DFT results

r2SCAN predicts that Co3CrN4 (space group I-42m) has a reflectance at 450 nm of 55 %, a reflectance at 550 nm of 56 %, a reflectance at 633 nm of 54 % and a reflectance at 650 nm of 54 %.
r2SCAN predicts that ErNi₂Ge₂ (erbium nickel germanide) (space group No. 139) has a reflectance at 450 nm of 40 %, a reflectance at 550 nm of 38 %, a reflectance at 633 nm of 43 % and a reflectance at 650 nm of 46 %.
r2SCAN gives the Mg-Pt-Au compound Mg₆PtAu₅ (space group No. 71) a reflectance at 450 nm of 84 %, a reflectance at 550 nm of 86 %, a reflectance at 633 nm of 85 % and a reflectance at 650 nm of 85 %.
r2SCAN gives the La-Ni-Pt compound La₂NiPt (space group No. 11) a reflectance at 450 nm of 54 %, a reflectance at 550 nm of 53 %, a reflectance at 633 nm of 57 % and a reflectance at 650 nm of 57 %.
r2SCAN predicts that NbB₂ (niobium boride) (space group No. 141) has a reflectance at 450 nm of 62 %, a reflectance at 550 nm of 79 %, a reflectance at 633 nm of 81 % and a reflectance at 650 nm of 81 %.
r2SCAN predicts that Ni3Pt4Si (space group I4/mmm) has a reflectance at 450 nm of 60 %, a reflectance at 550 nm of 59 %, a reflectance at 633 nm of 63 % and a reflectance at 650 nm of 63 %.
r2SCAN predicts that the Ti-Ru-Pt-Ga compound TiRuPtGa (space group No. 119) has a reflectance at 450 nm of 56 %, a reflectance at 550 nm of 52 %, a reflectance at 633 nm of 52 % and a reflectance at 650 nm of 52 %.
r2SCAN predicts that BaCaMg (space group I4mm) has a reflectance at 450 nm of 48 %, a reflectance at 550 nm of 54 %, a reflectance at 633 nm of 62 % and a reflectance at 650 nm of 64 %.
r2SCAN gives the Ir-Ga compound IrGa₃ (space group No. 44) a reflectance at 450 nm of 53 %, a reflectance at 550 nm of 53 %, a reflectance at 633 nm of 53 % and a reflectance at 650 nm of 53 %.
r2SCAN gives the La-Mg-Rh compound LaMg₂Rh₂ (space group No. 139) a reflectance at 450 nm of 56 %, a reflectance at 550 nm of 54 %, a reflectance at 633 nm of 56 % and a reflectance at 650 nm of 56 %.
r2SCAN predicts that the Ba-Cu-Al compound BaCu₄Al₈ (space group No. 139) has a reflectance at 450 nm of 71 %, a reflectance at 550 nm of 66 %, a reflectance at 633 nm of 65 % and a reflectance at 650 nm of 65 %.
r²SCAN+rVV10 gives MgIn4GeSe8 (space group R3m) a reflectance at 450 nm of 30 %, a reflectance at 550 nm of 32 %, a reflectance at 633 nm of 30 % and a reflectance at 650 nm of 30 %.